First-principles data

When Fe3InO6 (R3) is calculated with GGA-PBEsol, the max. atomic spin moment m$_{s}$ is 3.778 Bohr magnetons.

When Ga$_{7}$N$_{3}$As$_{3}$P (R3m, No. 160) is calculated with LDA, the density of electronic states g(E) within roughly 0.4 eV on either side of the Fermi level is 0.106 states/eV per atom.